HfNb2TaC4 (R3m, no. 160) by r2SCAN -> density 10.72 g/cm3, mean nearest-neighbour (NN) spacing 2.245 Å, a-axis length 3.191 Å, c-axis length 31.25 Å, mean Ta-site bond distance (CN = 6) 2.237 Å
InGaAs2 (R3m, no. 160), at the lattice parameters of InGaP2 by revPBE+D3(BJ) (remark: without LO-TO splitting) -> maximum zone-center phonon frequency (no LO-TO splitting) 298 cm^-1
InOF (Fddd) by HSE06@PBE -> calculated band gap 3.06 eV
ScAl (Fd-3m) by WC -> mean density of states in a window of roughly ±0.2 eV centred on E_F 1.260 states/eV per atom, Fermi-surface average of v_F 2.867 10⁵ m/s